First-principles data

RbCdInBr6 (P312) / DFT (r2SCAN) / lowest optical phonon at the zone centre (negative if imaginary) 36.25 cm⁻¹ / mean electronic relative permittivity 3.032 / long-wavelength refractive index (mean over directions) 1.741 / birefringence (extraordinary less ordinary index) -0.147
GaNaSTe (Cc, #9) / DFT-PBEsol / lowest optical phonon at the zone centre (negative if imaginary) 36.88 cm⁻¹ / mean electronic relative permittivity 6.027 / long-wavelength refractive index (mean over directions) 2.455
TaLuO$_4$ (P2/c, #13), +0.8% [010] uniaxial strain / PET-MAD-S 1.6 (machine-learned potential) / lowest optical phonon at the zone centre (negative if imaginary) 94.96 cm⁻¹
PtSrGe$_3$ (I4mm, #107) / DFT-PBEsol / lowest optical phonon at the zone centre (negative if imaginary) 90.08 cm⁻¹
ordered Mg$_{0.25}$Hg$_{0.75}$S$_{0.5}$Te$_{0.5}$ (Amm2, #38) / PET-OMAD-S (machine-learned potential) / lowest optical phonon at the zone centre (negative if imaginary) 11.72 cm⁻¹
ordered Cd$_{0.6}$Zn$_{0.4}$Se$_{0.4}$Te$_{0.6}$ (R3m, #160), +1.5% (0001) biaxial strain / PET-OMat-S (machine-learned potential) / lowest optical phonon at the zone centre (negative if imaginary) 24.07 cm⁻¹
Ga$_2$CuPd (Fm$\bar{3}$m, #225) / DFT (LDA) / lowest optical phonon at the zone centre (negative if imaginary) 108.7 cm⁻¹
LiTa$_2$ (P2$_1$/m, #11) / DFT (r2SCAN) / lowest optical phonon at the zone centre (negative if imaginary) 54.37 cm⁻¹
L12 Fe$_3$Ge, -2% [111] uniaxial strain / BEEF-vdW / lowest optical phonon at the zone centre (negative if imaginary) 170.3 cm⁻¹
Mo$_3$TaN$_4$ (P$\bar{3}$m1, #164) / MACE-MPA-0 (machine-learned potential) / lowest optical phonon at the zone centre (negative if imaginary) 91.28 cm⁻¹
Pd$_2$SrAs$_2$ (I4/mmm, #139), fixed SrCo$_2$As$_2$ cell / DFT (r2SCAN) / lowest optical phonon at the zone centre (negative if imaginary) 67.37 cm⁻¹
AlIr$_2$ZrY (I$\bar{4}$m2, #119), -1.2% [001] uniaxial strain / PET-OMat-S (machine-learned potential) / lowest optical phonon at the zone centre (negative if imaginary) 85.03 cm⁻¹
Ba2Ir2RhAuB4 (C222) / PET-OMat-S (machine-learned potential) / lowest optical phonon at the zone centre (negative if imaginary) 67.00 cm⁻¹
ordered Mg$_{0.75}$Hg$_{0.25}$S (Cmmm, #65), shear strain of +3.6% between the [100] and [010] directions / HISS / lowest optical phonon at the zone centre (negative if imaginary) 61.15 cm⁻¹
Li$_4$NI (P4/nmm, #129) / r2SCAN+D3(BJ) / lowest optical phonon at the zone centre (negative if imaginary) -224.9 cm⁻¹
NbTaCN (Pmm2, #25) / PET-OMat-S (machine-learned potential) / lowest optical phonon at the zone centre (negative if imaginary) 166.6 cm⁻¹
CdK$_2$SiSe$_4$ (I$\bar{4}$2m, #121) / DFT-PBEsol / lowest optical phonon at the zone centre (negative if imaginary) 34.74 cm⁻¹ / mean electronic relative permittivity 4.854 / long-wavelength refractive index (mean over directions) 2.203
ZrRhPdCu (Pmmm), on the lattice of ZrRhPdAu / DFT-PBEsol / lowest optical phonon at the zone centre (negative if imaginary) 117.5 cm⁻¹
As$_4$Se$_3$ (R$\bar{3}$m, #166) / rVV10 / lowest optical phonon at the zone centre (negative if imaginary) 15.11 cm⁻¹
gamma-AlTi (P4/mmm, #123) / SevenNet-0 (machine-learned potential) / lowest optical phonon at the zone centre (negative if imaginary) 210.7 cm⁻¹
GaLuAg$_2$Se$_4$ (I$\bar{4}$, #82) / PET-MAD-S 1.6 (machine-learned potential) / lowest optical phonon at the zone centre (negative if imaginary) 21.67 cm⁻¹
CdPb$_3$Te$_4$ (Pmmm, #47), +2% biaxial strain parallel to (001), zero out-of-plane strain / PET-OMAD-S (machine-learned potential) / lowest optical phonon at the zone centre (negative if imaginary) -45.13 cm⁻¹
TiHfN (P3m1, #156) / DFT-PBEsol / lowest optical phonon at the zone centre (negative if imaginary) 164.3 cm⁻¹
Ni$_2$Ge (P6$_3$/mmc, #194) / DFT-PBEsol / lowest optical phonon at the zone centre (negative if imaginary) 96.47 cm⁻¹